crystal	space group	system	method	remark	result
cristobalite-type boron orthophosphate	-	biaxial ε∥ = -1.6%, (001) plane	DFT-PBEsol	-	energy difference ΔE with respect to the unstrained lattice 1.933 meV per atom; average of the two in-plane principal stresses (tension taken as positive) -1.336 GPa
InFeO3 (indium iron oxide)	#194	biaxial ε∥ = -3%, (0001) plane	PET-OMat-S (machine-learned potential)	-	energy difference ΔE with respect to the unstrained lattice 24.34 meV per atom; average of the two in-plane principal stresses (tension taken as positive) -10.99 GPa
B2 cobalt monoaluminide	-	+4.5% [111] uniaxial strain, lateral dimensions fixed	EAM (force field)	-	energy difference ΔE with respect to the unstrained lattice 19.95 meV per atom; uniaxial stress σ (positive in tension) 11.97 GPa
Y2ScAlO6 (yttrium scandium aluminum oxide)	#187	biaxial ε∥ = +1%, (0001) plane	MACE-MPA-0 (machine-learned potential)	-	energy difference ΔE with respect to the unstrained lattice 1.611 meV per atom; average of the two in-plane principal stresses (tension taken as positive) 1.965 GPa
BaSrZr2O6 (barium strontium zirconium oxide)	#44	+2.4% [001] uniaxial strain	SevenNet-l3i5 (machine-learned potential)	-	energy difference ΔE with respect to the unstrained lattice 5.736 meV per atom; uniaxial stress σ (positive in tension) 5.174 GPa
TaCd3 intermetallic	#221	biaxial ε∥ = -1%, (001) plane	PET-OMat-S (machine-learned potential)	-	energy difference ΔE with respect to the unstrained lattice 1.606 meV per atom; average of the two in-plane principal stresses (tension taken as positive) -1.329 GPa
NaLaZr2O6 (sodium lanthanum zirconium oxide)	#121	biaxial ε∥ = -1.5%, (001) plane	SevenNet-0 (machine-learned potential)	-	energy difference ΔE with respect to the unstrained lattice 5.058 meV per atom; average of the two in-plane principal stresses (tension taken as positive) -3.927 GPa
MgCa3LiB3N6	#166	biaxial ε∥ = +1.2%, (0001) plane	BLYP	-	energy difference ΔE with respect to the unstrained lattice 2.216 meV per atom; average of the two in-plane principal stresses (tension taken as positive) 2.235 GPa
BST 50/50 (BaSrTi2O6)	#38	-4.5% [001] uniaxial strain, lateral dimensions fixed	PET-OMAD-S+D3(BJ) (machine-learned potential)	-	energy difference ΔE with respect to the unstrained lattice 25.97 meV per atom; uniaxial stress σ (positive in tension) -17.03 GPa
wurtzite CdS	P63mc	+2% biaxial strain in the (0001) plane, other dimensions held	DFT-PBEsol	-	energy difference ΔE with respect to the unstrained lattice 7.322 meV per atom; average of the two in-plane principal stresses (tension taken as positive) 2.569 GPa
Sr2TiNbO6 (strontium titanium niobium oxide)	#123	biaxial ε∥ = -1%, (001) plane	MACE-MPA-0 (machine-learned potential)	-	energy difference ΔE with respect to the unstrained lattice 3.024 meV per atom; average of the two in-plane principal stresses (tension taken as positive) -3.822 GPa
SnSi2Ge3	#44	biaxial ε∥ = -1.2%, (001) plane	DFT-PBE	-	energy difference ΔE with respect to the unstrained lattice 2.770 meV per atom; average of the two in-plane principal stresses (tension taken as positive) -1.489 GPa
Fe2Co3Ni3 intermetallic	#47	biaxial ε∥ = +3%, (001) plane	CHGNet 0.3.0 (machine-learned potential)	-	energy difference ΔE with respect to the unstrained lattice 4.410 meV per atom; average of the two in-plane principal stresses (tension taken as positive) 1.981 GPa
Nd2NiO4 (neodymium nickel oxide)	#139	+2% biaxial strain parallel to (110), zero out-of-plane strain	PET-OMat-S (machine-learned potential)	-	energy difference ΔE with respect to the unstrained lattice 10.68 meV per atom; average of the two in-plane principal stresses (tension taken as positive) 5.829 GPa
WAl4	I4/m	-1.2% biaxial strain in the (100) plane	SevenNet-0 (machine-learned potential)	-	energy difference ΔE with respect to the unstrained lattice 1.062 meV per atom; average of the two in-plane principal stresses (tension taken as positive) -0.981 GPa
cubic pyrochlore scandium digermanate	-	biaxial ε∥ = -1.6%, (111) plane	DFT-PBEsol	-	energy difference ΔE with respect to the unstrained lattice 7.215 meV per atom; average of the two in-plane principal stresses (tension taken as positive) -7.071 GPa
InAlN2 (indium aluminum nitride)	#156	biaxial ε∥ = -0.8%, (0001) plane	CHGNet 0.3.0+D3(BJ) (machine-learned potential)	-	energy difference ΔE with respect to the unstrained lattice 1.047 meV per atom; average of the two in-plane principal stresses (tension taken as positive) -1.498 GPa
In2AlSb2As	P3m1	-1.2% biaxial strain in the (0001) plane	DFT (r2SCAN)	-	energy difference ΔE with respect to the unstrained lattice 3.136 meV per atom; average of the two in-plane principal stresses (tension taken as positive) -1.369 GPa
Na2FeO3 (sodium iron oxide)	#36	biaxial ε∥ = -0.5%, (001) plane	SevenNet-0 (machine-learned potential)	-	energy difference ΔE with respect to the unstrained lattice 0.122 meV per atom; average of the two in-plane principal stresses (tension taken as positive) -0.260 GPa
orthorhombic Cu3AsS4	-	biaxial ε∥ = +1.5%, (001) plane	DFT-PBEsol	-	energy difference ΔE with respect to the unstrained lattice 3.895 meV per atom; average of the two in-plane principal stresses (tension taken as positive) 2.402 GPa
BaSrNb2O6 (barium strontium niobium oxide)	#123	biaxial ε∥ = -0.75%, (001) plane	DFT-PBEsol	doubtful	energy difference ΔE with respect to the unstrained lattice 1.928 meV per atom
cadmium(II) telluride (CdTe)	-	biaxial ε∥ = +1%, (111) plane	CHGNet 0.3.0+D3(BJ) (machine-learned potential)	-	energy difference ΔE with respect to the unstrained lattice 0.123 meV per atom; average of the two in-plane principal stresses (tension taken as positive) 0.020 GPa
Zn4HgSe4Te	#44	+2.4% biaxial strain parallel to (001), zero out-of-plane strain	Stillinger-Weber (force field)	-	energy difference ΔE with respect to the unstrained lattice 13.43 meV per atom; average of the two in-plane principal stresses (tension taken as positive) 3.390 GPa
fcc Ir	Fm-3m	+1.5% biaxial strain in the (111) plane, other dimensions held	GFN1-xTB (tight binding)	-	energy difference ΔE with respect to the unstrained lattice 11.19 meV per atom; average of the two in-plane principal stresses (tension taken as positive) 6.700 GPa
Pb2ZrNbO6 (lead zirconium niobium oxide)	#123	-0.75% [001] uniaxial strain	DFT-PBE	doubtful	energy difference ΔE with respect to the unstrained lattice 0.755 meV per atom
Ba3SrTa2O9 (barium strontium tantalum oxide)	#164	biaxial ε∥ = -1.6%, (11-20) plane	PET-MAD-S 1.6 (machine-learned potential)	-	energy difference ΔE with respect to the unstrained lattice 5.199 meV per atom; average of the two in-plane principal stresses (tension taken as positive) -3.497 GPa
Lu2Si2O7	C2/m	+1% biaxial strain in the (010) plane	MACE-MPA-0 (machine-learned potential)	-	energy difference ΔE with respect to the unstrained lattice 2.043 meV per atom; average of the two in-plane principal stresses (tension taken as positive) 2.561 GPa
WTiO4	Cmmm	+2.4% uniaxial strain along [100]	CHGNet 0.3.0 (machine-learned potential)	doubtful: it relaxed to a cell whose proportions differ from the given one's by over 8%	energy difference ΔE with respect to the unstrained lattice 0.981 meV per atom; uniaxial stress σ (positive in tension) 2.608 GPa
Hf2TiC2N	#107	-3% [110] uniaxial strain	MACE-MPA-0 (machine-learned potential)	-	energy difference ΔE with respect to the unstrained lattice 18.27 meV per atom; uniaxial stress σ (positive in tension) -17.54 GPa
MoW2S3Se3	-	2D sheet, +1% in-plane biaxial strain	PET-MAD-S 1.6 (machine-learned potential)	-	energy difference ΔE with respect to the unstrained lattice 3.051 meV per atom; average in-plane stress σ2D (+ tensile, − compressive) 1.575 N/m
SnSi7Ge8	#6	biaxial ε∥ = -1%, (100) plane	DFT-PBEsol	-	energy difference ΔE with respect to the unstrained lattice 2.327 meV per atom; average of the two in-plane principal stresses (tension taken as positive) -1.628 GPa
zinc-blende boron monoarsenide	-	biaxial ε∥ = +0.5%, (001) plane	SevenNet-l3i5 (machine-learned potential)	-	energy difference ΔE with respect to the unstrained lattice 0.407 meV per atom; average of the two in-plane principal stresses (tension taken as positive) 0.931 GPa